According to r²SCAN, Al segregant at the O-terminated Rh(111)/SiO2(0001) coincidence interface (SiO2 as α-quartz) (minimum-energy site, areal solute density 1/0.81 nm⁻², commensurate 13:4 surface cells, θ = 13.9°, ε(SiO2) = -1.5%, -1.5%) (remark: an idealized interface, with no sites tried inside the SiO2; a lower, rearranged form isn't counted) has a distance from the Al solute to the nearest O atom of 1.75 Å, an Al solute charge from Bader analysis of 2.54 e and a volume of the Voronoi polyhedron around the Al solute of 9.7 Å^3.